{"compound": "Sc2PdAu", "space_group": "P4/mmm", "system": "(110) surface, 9.4 Å film", "method": "HISS", "remark": "doubtful", "density of electronic states g(E) within roughly 0.2 eV on either side of the Fermi level [states/eV per atom]": 0.564}
{"compound": "Au₂BrI", "space_group": "Cmme, no. 67", "system": "neutral Iᵢ center, 32-atom cell, from the pure elements", "method": "PET-OMat-S (machine-learned potential)", "remark": "doubtful: it includes the strain energy of another functional's geometry", "formation energy [eV]": 1.6}
{"compound": "CoPdAu₂In", "space_group": "P3m1, no. 156", "system": "Hg_In center, 1 in 6", "method": "GGA-PBEsol", "substitutional energy [eV]": 0.8}
{"compound": "Pd₈SbTe₂", "system": "(100)-cut slab, about 7 Å thick (on the ordered crystal's own axes), with S for the outermost Te", "method": "WC", "density of electronic states g(E) within roughly 0.2 eV on either side of the Fermi level [states/eV per atom]": 0.520}